DFT results

Within PBEsol, Fe<sub>13</sub>CoIr<sub>2</sub> [#123] is found to have a D(E) averaged from about 0.4 eV below to about 0.4 eV above E<sub>F</sub> of 0.881 states/eV per atom, a spin polarization P close to the Fermi level of 8.58 %, a polycrystalline shear modulus in the Voigt-Reuss-Hill approximation of 96.91 GPa, a modulus of elasticity (Hill average) of 251.0 GPa, a C<sub>11</sub> of 293.6 GPa and a C<sub>12</sub> of 165.4 GPa.

Zn<sub>2</sub>SbMn<sub>3</sub>O<sub>8</sub> [#166] was studied in r²SCAN (remark: not the ground state), where its D(E) averaged from about 0.4 eV below to about 0.4 eV above E<sub>F</sub> equals 0.220 states/eV per atom, its spin polarization P close to the Fermi level equals 97.96 %, its polycrystalline shear modulus in the Voigt-Reuss-Hill approximation equals 59.00 GPa, its modulus of elasticity (Hill average) equals 157.4 GPa, its C<sub>11</sub> equals 236.8 GPa and its C<sub>12</sub> equals 122.1 GPa.

triclinic Pt₁₄VNb [P-1] was studied in HSE12s, where its D(E) averaged from about 0.4 eV below to about 0.4 eV above E<sub>F</sub> equals 0.617 states/eV per atom.

Ca3La6BC2Ga3 [C2/m] was studied in PBEsol, where its D(E) averaged from about 0.4 eV below to about 0.4 eV above E<sub>F</sub> equals 0.933 states/eV per atom.